DFT results

hexagonal Hf3Ti2SnB8 (space group P-6m2, no. 187) was studied in PBEsol, where its phonon-limited resistivity at 300 K along the best direction, with spin-orbit coupling equals 8.73 μΩ cm, its ratio of the highest to the lowest resistivity by direction, with spin-orbit coupling equals 2.13, its phonon-limited resistivity at 77 K by Ziman's formula, with spin-orbit coupling equals 1.11 μΩ cm, its rise of the phonon-limited resistivity with temperature at 300 K, with spin-orbit coupling equals 0.446 % per K, its Drude lifetime of the electrons at 300 K, with spin-orbit coupling equals 34.8 fs and its plasma energy in PBEsol, with spin-orbit coupling equals 3.64 eV.
tetragonal CaPt2AuB (space group P4mm, no. 99) was studied in PBEsol, where its phonon-limited resistivity at 300 K along the best direction, with spin-orbit coupling equals 8.18 μΩ cm, its ratio of the highest to the lowest resistivity by direction, with spin-orbit coupling equals 1.10, its phonon-limited resistivity at 77 K by Ziman's formula, with spin-orbit coupling equals 1.54 μΩ cm, its rise of the phonon-limited resistivity with temperature at 300 K, with spin-orbit coupling equals 0.379 % per K, its Drude lifetime of the electrons at 300 K, with spin-orbit coupling equals 35.5 fs and its plasma energy in PBEsol, with spin-orbit coupling equals 3.98 eV.
Within PBEsol, cubic ScMgCu2 (space group Fm-3m, no. 225) is found to have a phonon-limited resistivity at 300 K along the best direction, with spin-orbit coupling of 14.14 μΩ cm, a ratio of the highest to the lowest resistivity by direction, with spin-orbit coupling of 1.00, a phonon-limited resistivity at 77 K by Ziman's formula, with spin-orbit coupling of 2.54 μΩ cm, a rise of the phonon-limited resistivity with temperature at 300 K, with spin-orbit coupling of 0.356 % per K, a Drude lifetime of the electrons at 300 K, with spin-orbit coupling of 10.8 fs and a plasma energy in PBEsol, with spin-orbit coupling of 5.66 eV.
Within PBEsol, ScHfN2 (space group P4/mmm) is found to have a phonon-limited resistivity at 300 K along the best direction, with spin-orbit coupling of 8.82 μΩ cm, a ratio of the highest to the lowest resistivity by direction, with spin-orbit coupling of 1.07, a phonon-limited resistivity at 77 K by Ziman's formula, with spin-orbit coupling of 0.66 μΩ cm, a rise of the phonon-limited resistivity with temperature at 300 K, with spin-orbit coupling of 0.480 % per K, a Drude lifetime of the electrons at 300 K, with spin-orbit coupling of 11.4 fs and a plasma energy in PBEsol, with spin-orbit coupling of 6.83 eV.
Ru3OsSi4 (space group Im-3m) was studied in PBEsol, where its phonon-limited resistivity at 300 K along the best direction, with spin-orbit coupling equals 5.03 μΩ cm, its ratio of the highest to the lowest resistivity by direction, with spin-orbit coupling equals 1.00, its phonon-limited resistivity at 77 K by Ziman's formula, with spin-orbit coupling equals 0.70 μΩ cm, its rise of the phonon-limited resistivity with temperature at 300 K, with spin-orbit coupling equals 0.381 % per K, its Drude lifetime of the electrons at 300 K, with spin-orbit coupling equals 32.8 fs and its plasma energy in PBEsol, with spin-orbit coupling equals 5.45 eV.